First-principles data

When neutral antisite germanium on the silicon sublattice (Ge_Si) in Ge₆Si in C2/m (56-atom cell, Si-rich) is calculated with DFT (PBE) (remark: doubtful), the ΔEf is -0.10 eV.